Simulation summary

Within r2SCAN meta-GGA, FePt2Ni (P4/mmm) is found to have an average DOS within approximately ±0.4 eV of the Fermi level of 0.660 states/eV per atom, a spin polarization P close to the Fermi level of -58.06 % and a max. atomic spin moment ms of 3.440 μ_B.